Within rev-vdW-DF2, ScSe3 (Cmcm) is found to have a volume per atom of 21 Å3/atom.
orthorhombic Mg4SSe2Te (C222, orthorhombic) (under uniaxial strain of +0.8% in the [001] direction) was studied in GGA-PBEsol, where its volume per atom equals 27 Å3/atom.